Simulation summary

Task: estimate the WC result for tetragonal Pb2CdSnS4 [P4mm].
Answer: E_f -0.6 eV per atom

Task: estimate the PET-OMAD-S (machine-learned potential) result for orthorhombic Ga2BPAs2 [Imm2].
Answer: E_f -0.2 eV per atom

Q: What does HSE06 give for orthorhombic WIr2Co [Cmcm] (remark: doubtful: it includes the strain energy of another functional's geometry)?
A: The E_f is -0.1 eV per atom.

Q: What does PBEsol give for orthorhombic IrCuC4 [Cmmm]?
A: The E_f is 2.1 eV per atom.

Q: What does PET-OMAD-S (machine-learned potential) give for orthorhombic Hg8SeTe7 [Pmm2]?
A: The E_f is -0.1 eV per atom.

Q: What does HSE06 give for tetragonal Ta12Cu3Ni [I4/mmm]?
A: The E_f is 0.1 eV per atom.

Q: What does PBEsol give for Sc7P3 [P63mc]?
A: The E_f is -1.0 eV per atom.

Q: What does WC give for Mg2HgZnTe4 [P3m1]?
A: The E_f is -0.5 eV per atom.

Task: estimate the PET-OMat-S (machine-learned potential) result for monoclinic Ga5AlSb4As2 [Cm].
Answer: E_f -0.2 eV per atom

Task: estimate the LDA result for tetragonal RbBiV2O6 [I-42m] (remark: doubtful: it includes the strain energy of another functional's geometry).
Answer: E_f -2.2 eV per atom

Task: estimate the MACE-MPA-0 (machine-learned potential) result for trigonal TiSi3VC5 [P3m1].
Answer: E_f -0.1 eV per atom

Task: estimate the optB88-vdW result for trigonal Ta2TiSi3C6 [P3m1] (remark: doubtful: it includes the strain energy of another functional's geometry).
Answer: E_f -0.1 eV per atom